crystal	symmetry	functional	remark	result
MoWO6	Cmm2	hybrid DFT (HSE06)	-	average distance from Mo to its 6 nearest neighbors 1.927 Å
Mo₂ReS₄SeTe	Cm	r²SCAN+D3(BJ)	-	average distance from Mo to its 6 nearest neighbors 2.470 Å; average distance from Re to its 6 nearest neighbors 2.476 Å
Mo3WO12	P1	DFT (PBEsol)	-	average distance from Mo to its 6 nearest neighbors 1.932 Å
ordered MoS₀.₂₅Se₁.₂₅Te₀.₅	Pm	r²SCAN+rVV10	-	average distance from Mo to its 6 nearest neighbors 2.563 Å
VMo2S4	C2/m	DFT (r2SCAN)	not the ground state	average distance from Mo to its 6 nearest neighbors 2.479 Å
Zr₂MoHf₃C₂N₄	Amm2	DFT (r2SCAN)	-	average distance from Mo to its 6 nearest neighbors 2.291 Å
ordered Mo₀.₂₅W₀.₇₅O₃	P1	DFT (PBEsol)	-	average distance from Mo to its 6 nearest neighbors 1.924 Å